DFT results

cubic Y<sub>3</sub>InO<sub>6</sub> (Ia-3) by G₀W₀@r2SCAN -> theoretical direct–fundamental quasiparticle gap difference (G₀W₀, electron–hole interaction neglected) 0.08 eV
triclinic ordered In<sub>0.5</sub>Ga<sub>1.5</sub>O<sub>3</sub> (P-1) by G₀W₀@r2SCAN -> theoretical direct–fundamental quasiparticle gap difference (G₀W₀, electron–hole interaction neglected) 0.04 eV